Simulation summary

r2SCAN predicts that Cl interstitial in low-density amorphous InGaZnO4 (4.75 g/cm³) (charge -1, as a chloride ion, with Cl bonded to Zn at 2.25 Å) (remark: a learned potential made the glass) has a highest harmonic wavenumber of the defect's atoms, with the host held of 262 cm-1 and a Bader charge of that Cl of -0.67 e. r2SCAN gives Cl at an interstitial site in amorphous In-Ga-Zn oxide (In:Ga:Zn = 4:1:1 at. ratio) (charge -1, as a chloride ion, with Cl bonded to Zn at 2.33 Å, Zn at 2.52 Å, In at 2.64 Å) (remark: a learned potential made the glass) a highest harmonic wavenumber of the defect's atoms, with the host held of 234 cm-1 and a Bader charge of that Cl of -0.65 e.